Simulation summary

* tetragonal Al2Cu2Ca (P4/nmm): DFT (r2SCAN) interband ε2 (3 eV) 4.9, interband ε2 (5 eV) 5.5
* orthorhombic AlPtSr2 (Amm2): DFT (r2SCAN) interband ε2 (3 eV) 5.5, interband ε2 (5 eV) 4.4
* tetragonal Pt4MgSc3 (P4/mmm): DFT (r2SCAN) interband ε2 (0.5 eV) 46, interband ε2 (0.75 eV) 26, interband ε2 (1 eV) 14, interband ε2 (1.25 eV) 7.2, interband ε2 (1.5 eV) 6.1, interband ε2 (2 eV) 5.0
* tetragonal Rh2Ta (I4_1/amd): DFT (r2SCAN) interband ε2 (0.5 eV) 58, interband ε2 (0.75 eV) 39, interband ε2 (1 eV) 38, interband ε2 (1.25 eV) 33, interband ε2 (1.5 eV) 36, interband ε2 (2 eV) 42